{"formula": "bare TiN(100)", "case": "ordered monolayer of the phosphonic acid C2H7O3P (R-PO(OH)2 → RPO3H* + ½ H2, R = ethyl)", "xc": "BEEF-vdW on rev-vdW-DF2 geometries", "remark": "not checked against measurements; a small difference, which magnifies errors", "differential reaction energy per molecule from 3.20 to 3.74 molecules/nm² (negative = favorable) [eV]": -2.1, "differential reaction energy per molecule from 3.74 to 4.48 molecules/nm² (negative = favorable) [eV]": -2.8}
{"formula": "Cl/Al(111) with 3.6 Cl atoms nm⁻² adsorbed on the originally clean surface", "case": "reaction Cl(g) → Cl(surface), 0.83 nm² cell", "xc": "r2SCAN+rVV10", "remark": "this method missed its lab check; a rebuilt layer, which a real surface needn't reach", "integral reaction energy at this coverage, averaged from zero coverage [eV]": -3.50}
{"formula": "bare buckled-dimer Si(100), p(2×2) cell, following fluorine adsorption to 3.4 × 10¹⁴ cm⁻²", "case": "reaction HF(g) → F(surface) + 1/2 H2(g), 1.18 nm² cell", "xc": "RPBE//r2SCAN+rVV10", "remark": "r2SCAN+rVV10 missed its lab check on metals", "integral reaction energy at this coverage, averaged from zero coverage [eV]": -1.68}
{"formula": "reaction Mo((CH3)3CN)* + O* → Mo(CH3C(CH2)(CH3)N)* + OH* on Mo(111)", "xc": "harmonic transition-state theory on rev-vdW-DF2", "remark": "this method missed its lab check on barriers", "log10 of the forward reaction rate per site in s⁻¹ at unit coverages and 200 °C": 2.3, "log10 of the forward reaction rate per site in s⁻¹ at unit coverages and 300 °C": 4.1, "log10 of the forward reaction rate per site in s⁻¹ at unit coverages and 400 °C": 5.4, "log10 of the reverse rate constant in s⁻¹ at 300 °C, per site at unit coverages": 8.5}
{"formula": "HO2⁻-mediated Ge–Ge bond oxidation of the Ge model cluster GeH(GeH3)(OH)–GeH3 in water", "case": "3 further explicit waters, etchant at 1 mol/L, one-step oxidation", "xc": "ωB97M-V/SMD//B3LYP-D4", "remark": "this method missed its lab check; the change with temperature is unreliable; ωB97M-V's barriers for Ge and SiGe are far above those from measured etch rates", "free energy of activation ΔG_act (80 °C, max. rise from reactants or any prior minimum) [kJ mol⁻¹]": 92.7, "base-10 logarithm of the per-bond Eyring rate in s⁻¹ at 80 °C and an etchant concentration of 1 mol L⁻¹": -0.8}
{"formula": "amorphous In-Ga-Zn-O (In:Ga:Zn = 4:1:1)", "case": "O atom (bonded to 3 In; 2.64 Å from the defect) at an O vacancy holding one H (charge +1; as H on metal; the missing O was bonded to 1 In and 2 Ga; nearest metals Ga at 1.8 Å, In at 2.3 Å, Ga at 2.7 Å, In at 3.6 Å and In at 3.6 Å)", "xc": "r²SCAN", "remark": "such values missed their lab check; a learned potential made the glass", "¹⁷O quadrupolar coupling constant C_Q [MHz]": 5.38, "EFG asymmetry parameter η": 0.32}
{"formula": "the reaction CHCHCHCHC* → CHCHCHCH* + C* on Si-terminated C54-TiSi2(111)", "xc": "rev-vdW-DF2", "remark": "the surface itself rearranges", "C–C distance at the transition state (breaking bond) [angstrom]": 2.11, "abs(ν_imag) at the TS, rigid slab [1/cm]": 249, "transition-state net Bader charge of the adsorbate [e]": -3.74, "zero-point energy correction to the forward activation energy [eV]": -0.09}
{"formula": "a shorted capacitor of wurtzite AlN (0001) between SrO-ended SrVO3(001) electrodes", "case": "8 cation planes thick, cubic perovskite SrVO3 strained to fit the film, single domain, planes counted from the interface that the polarization points away from", "xc": "r2SCAN+rVV10", "remark": "not checked against measurements; an electrode reconstructed; an interface reacted", "out-of-plane polar displacement of cations relative to anions in cation layer 1 [angstrom]": 0.83, "out-of-plane polar displacement of cations relative to anions in cation layer 2 [angstrom]": 0.50, "out-of-plane polar displacement of cations relative to anions in cation layer 3 [angstrom]": 0.50, "out-of-plane polar displacement of cations relative to anions in cation layer 4 [angstrom]": 0.50, "out-of-plane polar displacement of cations relative to anions in cation layer 5 [angstrom]": 0.50, "out-of-plane polar displacement of cations relative to anions in cation layer 6 [angstrom]": 0.50}
{"formula": "GaAl7N8", "sg": "Cm", "case": "Ni on Ga's site, an ordered alloy", "xc": "r²SCAN", "distance between Ni and its nearest neighbor N in the -1 charge state [angstrom]": 2.00, "off-centre displacement of the Ni atom at charge -1 [angstrom]": 0.05, "distance between Ni and its nearest neighbor N in the -2 charge state [angstrom]": 2.01, "off-centre displacement of the Ni atom at charge -2 [angstrom]": 0.27}
{"formula": "bulk InAs (F-43m) in which 1.56% of the arsenic sites are occupied by selenium (impurity density 2.8×10²⁰ cm⁻³)", "case": "periodic array of neutral dopants, at the undoped r2SCAN+rVV10 lattice, no spin-orbit coupling", "xc": "LAK on r2SCAN geometries", "remark": "the same calculation in HSE06 missed its lab check", "theoretical shift in band-gap energy when the undoped host is given as many electrons, balanced by a uniform positive background charge [eV]": -0.004}
{"formula": "zinc-blende Ge0.5Si0.5", "case": "Fe_i", "xc": "r²SCAN", "remark": "a lower state may be missing", "number of singly occupied orbitals in the +1 charge state": 3, "number of singly occupied orbitals in the 0 charge state": 2, "on-site magnetic moment of Fe in the +1 charge state, integrated over the PAW sphere [μB]": 2.56, "on-site magnetic moment of Fe in the 0 charge state, integrated over the PAW sphere [μB]": 2.06}
{"formula": "surface dissociation step SiHI2* + * → SiI2* + H* on Co/Si-terminated CoSi(100)", "xc": "r2SCAN+rVV10//rev-vdW-DF2", "remark": "not checked against measurements; the slab's lower magnetic state isn't used", "reaction energy for separately adsorbed reactants and products [eV]": 0.01}
{"formula": "polar orthorhombic (Pca21) Hf0.5Zr0.5O2 with Ti on 6.25% of the cation sites", "case": "(001) film at -3% biaxial strain, one quasi-random Hf15Zr15Ti2O64 cell, uniform polarization reversal with oxygen crossing the cation planes, through Pbcm", "xc": "r2SCAN+rVV10", "transition-state volume per cation [Å³]": 31.83, "theoretical VBM–CBM gap (at the transition state) [eV]": 3.49}
{"formula": "elementary step CH2C(O)CCO* + * → CHC(O)CCO* + H* on Ir(211)", "xc": "r2SCAN+rVV10//rev-vdW-DF2", "remark": "the same calculation in rev-vdW-DF2 missed its lab check", "activation energy (E_a) relative to the adsorbed reactant state [eV]": 0.67}
{"formula": "amorphous In-Ga-Zn-O (In:Ga:Zn = 3:1:1)", "case": "O atom (bonded to 2 In and 1 Zn at 1.92 to 2.14 Å), defect-free, quenched sample 1", "xc": "HSE06 on r2SCAN geometries", "remark": "such values missed their lab check; a learned potential made the glass; the sign means little, as η is near 1", "¹⁷O quadrupolar coupling constant C_Q [MHz]": 4.93}
{"formula": "the reaction SiH3F* → SiH3* + F* on Si-terminated CoSi2(111)", "xc": "harmonic transition-state theory on rev-vdW-DF2", "remark": "this method missed its lab check on barriers", "200 °C forward rate constant, log10(k/s⁻¹)": 3.7, "300 °C forward rate constant, log10(k/s⁻¹)": 5.2, "400 °C forward rate constant, log10(k/s⁻¹)": 6.2, "log10 of the reverse rate constant in s⁻¹ at 300 °C, per site at unit coverages": 0.9, "log10 of the probability of reaction per surface impingement from the gas at 300 °C": -7.6}
{"formula": "Pt(MeCp)Me3 adsorbed on bare Ge(100), with buckled dimers (p(2×2))", "case": "coverage 0.78 per nm², reacted: split into PtC8H13 (on Ge) and CH3 (on Ge), 1 Pt-C bond opened", "xc": "ωB97M-V//r2SCAN+rVV10", "remark": "the same calculation in r2SCAN+rVV10 missed its lab check; other products may be lower", "reactive chemisorption energy, gas-phase reference (negative = exothermic) [eV]": -2.93}
{"formula": "amorphous InGaZnO4 of low density (4.75 g/cm³)", "case": "O atom (of a hydroxyl; neighbours In at 2.24 Å (which has 6 O), In at 2.25 Å (6 O), In at 2.25 Å (5 O); H at 0.977 Å; 0.98 Å from the defect) at interstitial H (charge +1; as a hydroxyl; nearest metals In at 2.8 Å, In at 2.8 Å, Ga at 2.8 Å, In at 2.9 Å and Ga at 2.9 Å)", "xc": "r²SCAN", "remark": "not checked against measurements; a learned potential made the glass; without the cell's charged background, about 0.2 eV higher per unit of positive charge; with the core hole its sign may differ", "O 1s binding energy shift without final-state effects, relative to the O average in the defect-free film [eV]": 1.18, "O 1s binding energy shift without final-state effects, relative to the same atom in the absence of the defect [eV]": 1.68}
{"formula": "bare Cu(111)", "case": "reaction [C4H9S]* + Hf(NMe2)4 → NMe2* + [C4H9S]Hf(NMe2)3 (Hf(NMe2)4 = tetrakis(dimethylamido)hafnium) at a full inhibitor layer of butanethiol (bound by BuSH → C4H9S* + ½ H2; 6.1 per nm²), 1.48 nm² cell, gas at 10 Pa", "xc": "transition-state theory on rev-vdW-DF2//r2SCAN+rVV10", "remark": "not checked against measurements; a surface atom is drawn up, over an unknown barrier; an inhibitor lifts off the surface, over an unknown barrier; from a constrained structure, not a true saddle; includes a rearrangement of the surface; the top may be a constrained point on the way into the layer; with estimated vibrations", "Arrhenius E_a of the reaction from the adsorbed state at 250 °C [eV]": 2.98, "log10 k_fwd (k_fwd in s⁻¹, adsorbed reactant) at 250 °C": -18.8, "log10 of the reaction probability per impingement at T = 250 °C": -34.7}
{"formula": "Mo(CO)6 adsorbed on bare Cu2O(111)", "case": "coverage 0.81 per nm², intact", "xc": "RPBE-D3//r2SCAN+rVV10", "remark": "not checked against measurements; partly dissociated, with a bond stretched by over 18%; a bond of the surface opens", "binding energy to the surface (negative if bound) [eV]": -0.85}
{"formula": "β-trisilicon tetranitride", "case": "La_Si, charge -1, La relaxed off the site, like an interstitial beside a vacancy, no free-carrier scattering, averaged over directions", "xc": "HSE06 (partly with r2SCAN force constants) + T-matrix and Boltzmann transport", "remark": "the same calculation in r2SCAN missed its lab check on dopants that give free carriers; the defect's scattering is probably a little low; this method makes the pure crystal's conductivity far too high; a defect's relative effect may be much too large", "critical defect concentration for a 10% drop in κ_L at 300 K [per cm³]": 2e+18, "critical defect concentration for a 50% drop in κ_L at 300 K [per cm³]": 2.7e+19}
{"formula": "YAl3N4", "sg": "Cm", "case": "Ta_i, an ordered alloy", "xc": "r²SCAN", "remark": "this charge state isn't settled", "distance between Ta and its nearest neighbor N in the +2 charge state [angstrom]": 1.96, "distance between Ta and its nearest neighbor N in the 0 charge state [angstrom]": 2.15, "distance between Ta and its nearest neighbor N in the -2 charge state [angstrom]": 1.94}
{"formula": "alpha-quartz GeO2", "sg": "P3121", "case": "vacancy of O next to a vacancy of O, charge -1, spin 1/2, about C2 symmetry", "xc": "r2SCAN on HSE06 geometries", "total spin population on the Ge atoms [electrons]": 0.64, "total spin population on the O atoms [electrons]": 0.36}
{"formula": "bilayer MoSe2 (0° twist, sliding from AbA BcB to AbA CaC)", "case": "at +4% biaxial strain, sites lettered from the bottom, anions in capitals", "xc": "optB86b-vdW", "remark": "not checked against measurements; sensitive to the choice of valence shells", "shear domain wall energy (Frenkel-Kontorova model) [eV/nm]": 0.850, "FK-model line energy of a tensile stacking boundary [eV/nm]": 1.370, "Frenkel–Kontorova width of a tensile-type domain wall [nm]": 5.14}
{"formula": "elementary step *Al(N(CH3)2)2Br → *Al(N(CH3)2)2 + *Br over the Al-terminated Al3Ta (110) facet", "xc": "RPBE//rev-vdW-DF2", "activation energy (E_a) relative to the adsorbed reactant state [eV]": 0.40, "apparent activation energy relative to the gas-phase reactant [eV]": -1.16}
{"formula": "gas-phase reaction Sc(NMe2)3 → Sc(NMe2)2 + NMe2", "xc": "PBE0-D3(BJ)", "remark": "not checked against measurements", "BDE at 298 K [kJ mol⁻¹]": 346.4, "reaction entropy at 298 K and 1 bar [J/(mol K)]": 193}
{"formula": "amorphous SiO2 surface model (OH coverage = 4.1 nm⁻²)", "case": "band of the skeletal bend at CH bonded to two C and Hf (the lower in wavenumber of 2 such; 2 modes per cell) at the reacting site before the step O-H* + O-Hf(C5H5)(NMe2)2* → (O)2Hf(C5H5)(NMe2)* + HNMe2 (earlier: HfCp(NMe2)3 binds at O-H and loses NMe2 as HNMe2), 1.5 nm² cell", "xc": "rev-vdW-DF2", "remark": "not checked against measurements; one small patch, and a learned potential made the glass", "IR band intensity per simulation cell (electric field along the surface normal) [km/mol]": 0.4}
{"formula": "gaseous Nb(OH)4", "case": "name: tetrahydroxoniobium", "xc": "binary-encounter-Bethe (BEB) theory on Hartree-Fock orbitals with an ωB97M-V threshold", "remark": "not checked against measurements; Hartree-Fock's electronic state may differ from DFT's", "Maxwellian electron-impact ionization rate coefficient at T_e = 2 eV [m³/s]": 3.5e-16, "Maxwellian electron-impact ionization rate coefficient at T_e = 3 eV [m³/s]": 2.1e-15, "Maxwellian electron-impact ionization rate coefficient at T_e = 5 eV [m³/s]": 1.2e-14, "Maxwellian electron-impact ionization rate coefficient at T_e = 10 eV [m³/s]": 6.6e-14}
{"formula": "aqueous oxidation of the Si-C bond of SiF3-CH3 (a cluster model of a low-k organosilicate) by H2O2 with F⁻", "case": "3 further explicit waters, etchant at 1 mol/L, its parts already together, multistep oxidation", "xc": "PBE0-D3(BJ)/SMD//B3LYP-D4", "remark": "this method missed its lab check; the change with temperature is unreliable", "decadic logarithm of the Eyring–Polanyi rate per bond in s⁻¹ at 80 °C with the pre-formed etchant complex at 1 mol dm⁻³": -6.7}
{"formula": "wurtzite aluminium nitride", "sg": "P6_3mc", "case": "Si_N, in its lowest form at each charge", "xc": "r²SCAN", "remark": "not checked against measurements", "minimum eigenvalue of the elastic dipole tensor P(q = -1), electron chemical potential at the VBM (positive for a defect that expands the host) [eV]": 18.2, "intermediate principal value of the elastic dipole tensor (positive = expansive) for charge state -1, Fermi level at the VBM [eV]": 30.5, "largest principal value of the elastic dipole tensor in charge state -1 with the Fermi level at the VBM (positive for lattice expansion) [eV]": 30.5}
{"formula": "a free-standing (101) film of 8 cation layers cut from polar orthorhombic (Pca21) HfO2", "case": "polar axis c, with 4 H2O taken up on each face per 36 Å² cell", "xc": "r2SCAN+rVV10", "remark": "the same calculation in HSE06 missed its lab check; it may have no barrier to the lower form; some molecules are loosely bound and turn easily; sensitive to the arrangement of H; only metastable; the k-mesh can miss a band edge", "ionization energy (IE) from the bulk VBM at the face with positive polarization charge [eV]": 5.47, "ionization energy from the bulk VBM at the negative polar surface [eV]": 7.72}
{"formula": "gas-phase dissociative ionization e⁻ + Ni(NMe2) → Ni + NMe2⁺ + 2 e⁻", "xc": "B2GP-PLYP-D3(BJ)//ωB97X-D3(BJ)", "remark": "not checked against measurements; the double hybrid and the other functionals disagree; spin-contaminated; an electronic state is unsure; a ground state's spin is unsure; the ion is taken intact, though it has a lower isomer", "thermochemical reaction threshold ΔE(0 K) [eV]": 10.13}